Calculations on Ag3SCl [#146] with PBEsol (remark: doubtful) yield an orientationally averaged electronic relative permittivity εr,∞ of 7.907 and a directionally averaged long-wavelength refractive index of 2.812.